At the r²SCAN level, a Ga atom (bonded to 5 O; 3.88 Å from the defect) at an O vacancy (charge 0; the missing O was bonded to 3 Ga; nearest metals Ga at 1.4 Å, Ga at 1.6 Å, Ga at 2.3 Å, Zn at 3.2 Å and Ga at 3.3 Å) in amorphous GaZnO_x (Ga/Zn = 2/1) (remark: such values missed their lab check; a learned potential made the glass) shows a ⁷¹Ga quadrupole coupling constant (C_Q) of -16.2 MHz and an EFG asymmetry parameter η of 0.67.
According to r²SCAN, a Ga atom (with a share of the trapped electrons; neighbours O at 1.85, 1.88 and 2.02 Å; nearest metal In at 2.88 Å; 1.4 Å from the defect) at an O vacancy (charge 0; the missing O was bonded to 2 In and 1 Ga; nearest metals Ga at 1.4 Å, In at 1.7 Å, In at 2.3 Å, Ga at 3.3 Å and Zn at 3.8 Å) in amorphous InGaZnO4 of low density (4.75 g/cm³) (remark: such values missed their lab check; a learned potential made the glass) has a ⁷¹Ga quadrupole coupling constant (C_Q) of 25.3 MHz and an EFG asymmetry parameter η of 0.34.